First-principles data

Within scalar-relativistic PBE0, the Os–Tl pair (neutral atoms, isolated) (lowest-energy state found, separate α and β spatial orbitals) (remark: unlike r2SCAN's) is found to have a number of unpaired electrons (nα − nβ) at r = 1.8 Å of 3.